Simulation summary

* bare W(110), reaction AlEt3 → AlEt2* + Et* (AlEt3 = triethylaluminium) at a full inhibitor layer of aniline (bound by aniline → C6H6N* + ½ H2; 2.7 per nm²), 1.48 nm² cell: rev-vdW-DF2//r2SCAN+rVV10 (remark: not checked against measurements; an unconfirmed saddle) transition-state energy (relative to the separated reactants) 1.14 eV, activation barrier (from the adsorbed state) 2.28 eV, shift of the transition-state energy by the inhibitor (inhibited less uninhibited surface, each at its best site) 3.40 eV
* a-SiO2 with an OH site density of 4.1 sites/nm², reaction [C6H5O]* + Ru(tmm)(CO)3 → [C6H5O]Ru(tmm)(CO)2* + CO (Ru(tmm)(CO)3 = tricarbonyl(trimethylenemethane)ruthenium) at a full inhibitor layer of phenol (bound by phenol + OH* → C6H5O* + H2O; 4.1 per nm²), 1.45 nm² cell: ωB97M-V//r2SCAN+rVV10 (remark: not checked against measurements; from a constrained structure, not a true saddle; one patch of a glass that a learned potential made; the slab has a lower form) transition-state energy (relative to the separated reactants) 3.83 eV, activation barrier (from the adsorbed state) 4.48 eV
* bare copper(100), reaction [C6H6N]* + Hf(NMe2)4 → NMe2* + [C6H6N]Hf(NMe2)3 (Hf(NMe2)4 = tetrakis(dimethylamido)hafnium) at a full inhibitor layer of aniline (bound by aniline → C6H6N* + ½ H2; 3.9 per nm²), 1.01 nm² cell: optB88-vdW//r2SCAN+rVV10 (remark: not checked against measurements; a surface atom is drawn up, over an unknown barrier; an inhibitor lifts off the surface, over an unknown barrier; an unconfirmed saddle) transition-state energy (relative to the separated reactants) 0.85 eV, activation barrier (from the adsorbed state) 1.88 eV
* bare ruthenium(0001), reaction [C6H17N2Si]* + CoCp2 → C5H5* + [C6H17N2Si]Co(C5H5)* (CoCp2 = bis(cyclopentadienyl)cobalt) at a full inhibitor layer of bis(dimethylamino)dimethylsilane (bound by SiMe2(NMe2)2 → SiC6H17N2* + ½ H2; 1.9 per nm²), 1.57 nm² cell: optB88-vdW//r2SCAN+rVV10 (remark: not checked against measurements; from a constrained structure, not a true saddle) transition-state energy (relative to the separated reactants) 1.91 eV, activation barrier (from the adsorbed state) 2.77 eV